Simulation summary

the breaking of the Ge-O bond in a cluster model of GeO2, Ge(OH)2F-OGe(OH)3, on reaction with HF2⁻ in the aqueous phase (3 additional explicit H₂O, etchant at 1 mol L⁻¹, alternative pathway (associative) rather than the lowest found) was studied in PBE0-D3(BJ)/SMD//B3LYP-D4 (remark: this method missed its lab check), where its Gibbs energy barrier at 25 °C (largest rise from the reactants or any minimum reached first) equals 45.4 kJ/mol. the aqueous Si(OH)3-CH2SiH3 + HF2⁻ reaction (Si-C bond broken, SiC or SiCO cluster model) (3 further explicit waters, etchant at 1 mol/L, an alternative to the lowest path found, dissociative path) was studied in ωB97M-V/SMD//B3LYP-D4 (remark: this method missed its lab check), where its Gibbs energy barrier at 25 °C (largest rise from the reactants or any minimum reached first) equals 173.5 kJ/mol. the aqueous cleavage of the Si-Si bond of Si(SiH3)3-SiH3 (a cluster model of silicon) by water (3 further explicit waters, in pure water, an alternative to the lowest path found, direct path with no adduct) was studied in ωB97M-V/SMD//B3LYP-D4 (remark: this method missed its lab check), where its Gibbs energy barrier at 25 °C (largest rise from the reactants or any minimum reached first) equals 156.6 kJ/mol. Within DLPNO-CCSD(T)/CBS//B3LYP-D4 plus ωB97M-V/SMD solvation, OH⁻-induced rupture of the Si–H bond of Si(OH)3-H in aqueous media (microsolvated by 3 extra waters, 1 mol/L etchant, associative route) (remark: this method missed its lab check) is found to have a Gibbs energy barrier at 25 °C (largest rise from the reactants or any minimum reached first) of 56.6 kJ/mol and a log10 of the Eyring rate per bond in s⁻¹ (25 °C, 1 mol/L of etchant) of 2.9.